Simulation summary

sodium yttrium carbonate (space group R-3c, no. 167), gap: HSE06
functional: the Bethe-Salpeter equation (on r2SCAN's bands)
S$_1$ exciton binding energy (BSE): 2.792 eV
splitting between the lowest singlet and the lowest bright exciton: 1291 meV
first bright exciton's total oscillator strength: 1.30 per nm³
oscillator strength f of the lowest-energy bright exciton, maximized over light polarization: 1.9 per nm³
exciton singlet–triplet splitting: 272.3 meV

TaHfLuO$_6$ (space group C2/c, no. 15)
functional: the Bethe-Salpeter equation (on r2SCAN's bands)
S$_1$ exciton binding energy (BSE): 0.777 eV
splitting between the lowest singlet and the lowest bright exciton: 418 meV
offset above S$_1$ of the lowest singlet exciton that is not optically dark: 55 meV
first bright exciton's total oscillator strength: 0.21 per nm³
oscillator strength f of the lowest-energy bright exciton, maximized over light polarization: 0.6 per nm³
exciton singlet–triplet splitting: 69.5 meV

K$_2$B$_2$S$_3$O$_{13}$ (space group P1, no. 1), gap: HSE06
functional: the Bethe-Salpeter equation (on r2SCAN's bands)
S$_1$ exciton binding energy (BSE): 1.652 eV
splitting between the lowest singlet and the lowest bright exciton: 881 meV
first bright exciton's total oscillator strength: 0.19 per nm³
oscillator strength f of the lowest-energy bright exciton, maximized over light polarization: 0.6 per nm³
exciton singlet–triplet splitting: 301.4 meV

Ba$_3$Si$_2$B$_6$O$_{16}$ (space group P-1, no. 2)
functional: the Bethe-Salpeter equation (on r2SCAN's bands)
S$_1$ exciton binding energy (BSE): 1.719 eV
splitting between the lowest singlet and the lowest bright exciton: 624 meV
offset above S$_1$ of the lowest singlet exciton that is not optically dark: 624 meV
first bright exciton's total oscillator strength: 0.44 per nm³
oscillator strength f of the lowest-energy bright exciton, maximized over light polarization: 1.3 per nm³
exciton singlet–triplet splitting: 151.8 meV